Computed values

At the PBEsol on HSE06 geometries level, silver at the zirconium position (AgZr) in monoclinic zirconium dioxide (charge -2, spin 1/2, about C1 symmetry, nucleus: Zr with 7 O at 1.97 to 2.28 Å, 3.84 Å from the atom with the most spin) (remark: not checked against measurements; the sign means little, as η is near 1) shows a quadrupole coupling eQVzz/h of ⁹¹Zr of 30.6 MHz.

At the HSE level, the hydrogen-zinc pair (Hᵢ–Zn_Sn) in tetragonal rutile stannic oxide (charge 0, spin 1/2, about C1 symmetry, nucleus: Sn with 6 O at 2.01 to 2.07 Å, 4.72 Å from the atom with the most spin) (remark: the isotropic part lacks core polarization) shows a principal ¹¹⁹Sn hyperfine value (smallest in size) of 12.8 MHz, a principal ¹¹⁹Sn hyperfine value (middle in size) of 12.8 MHz and a principal ¹¹⁹Sn hyperfine value (largest in size) of 13.8 MHz.